Simulation summary

r²SCAN ΔSCF on r²SCAN+rVV10 geometries gives a surface Pd atom (bonded to 9 Pd, and to Mo of the adsorbate; 0.1 Å below the adsorbate-free surface's top heavy atom; one of 2 alike) beside the adsorbed product of the step MoCl5 → MoCl4* + Cl* on clean Pd(111) (0.95 nm⁻² coverage) (remark: its lab check passed, but had no case like this; may be in another magnetic state; the product may have lower forms; may include a change of magnetic state) a Pd 3d5/2 binding energy (referenced to the Fermi level, calibrated to one measured line) of 335.51 eV, a binding energy offset of the palladium 3d5/2 photoemission peak from the substrate's own peak of 0.43 eV and a final-state contribution to the Pd 3d5/2 core-level shift relative to the substrate peak of 0.02 eV.